When Li2RuTaO6 in Pc is calculated with r2SCAN, the heat of formation is -2.19 eV/atom.
We ran r²SCAN+rVV10 on Sb2SiS5 in C2/c and found that its cell volume per atom is 25.2 Å³ per atom.
When Sr2Ca3O5 in P2_1/m is calculated with r2SCAN, the density is 4.12 g/cm3, the decomposition energy (negative if stable) is 27 meV atom⁻¹ and the cohesive energy of the solid is 5.50 eV/atom.
We ran r2SCAN on Ba2La2NiAs4 in P21/m and found that its density is 5.59 g/cm3, its decomposition energy (negative if stable) is 76 meV atom⁻¹, its cohesive energy of the solid is 4.45 eV/atom and its electronic DOS g(E_F) is 0.43 per eV per atom.
We ran PBEsol on Ti2Zn3Si in Cmcm and found that its cell volume per atom is 14.2 Å³ per atom.
When CsAuGeS4 in P4_2/mnm is calculated with r2SCAN, the density is 3.63 g/cm3, the decomposition energy (negative if stable) is 0 meV atom⁻¹ and the cohesive energy of the solid is 3.48 eV/atom.
We ran PBE0 on RbLiCl2 in P3121 and found that its theoretical E_g is 7.20 eV.
We ran r²SCAN+rVV10 on spinel cadmium selenochromite in Fd-3m and found that its maximum local moment m_max is 2.94 μB, its saturation magnetization is 0.45 T and its energy of the lowest non-ferromagnetic order relative to the ferromagnetic state is 17 meV per magnetic atom. Experimentally, it has a saturation magnetisation of 0.448 T (spinel, 4.2 K).
When RbInO2 in I-42d is calculated with HSE06, the theoretical smallest direct band-gap energy E_g,dir is 3.18 eV.
We ran a test of r²SCAN+U's magnetic order (no splitting calculated) on CuBeO2 in Pna2_1 (remark: not an altermagnet) and found that its HSE06 mean altermagnetic band splitting is 0.000 eV.
When K3OsNb2O9 in Cmcm is calculated with r2SCAN, the cell volume per atom is 12.4 Å³ per atom.
We ran r²SCAN+U on TiTaO3 in C2 and found that its total magnetic moment per atom is 0.00 μB/atom.